First-principles data

| compound | space group | theory | formation enthalpy [eV per atom] |
|---|---|---|---|
| indium tantalum oxide In3Ta5O17 | P-1, triclinic | r²SCAN | -2.75 |
| BLi6N3 | R-3m, rhombohedral | HSE06 | -0.60 |
| trirutile nickel antimonate | - | r²SCAN | -1.52 |
| rubidium cobalt oxide RbCoO2 | Pca21, orthorhombic | PBE+U | -1.35 |
| CrSbTe | P21/c, monoclinic | r²SCAN+rVV10 | -0.25 |
| B2Be2O5 | Ccc2, orthorhombic | r²SCAN | -2.70 |
| Cs2Ag2TiSe4 | P42/mcm | PBE | -0.97 |
| intermetallic PdBe2 | Pnma, orthorhombic | r²SCAN | -0.34 |
| indium manganite | P63/mmc, hexagonal | PBE | -1.60 |
| Ag2NaPS4 | I-42m, tetragonal | r²SCAN+rVV10 | -0.51 |
| cesium iridium oxide Cs2IrO3 | Immm, orthorhombic | r²SCAN | -1.25 |
| sodium lutetium mercury fluoride NaLuHgF6 | P-1, triclinic | PBE0 | -3.04 |
| Cr3Si-type Mo3Os | - | r²SCAN | 0.01 |
| cesium yttrium telluride CsYTe4 | P4/nbm, tetragonal | r²SCAN+rVV10 | -1.13 |
| C6H4O2NCl | P1 | r²SCAN+D4 | -0.30 |
| Mn2Au | P6222 | r²SCAN | -0.23 |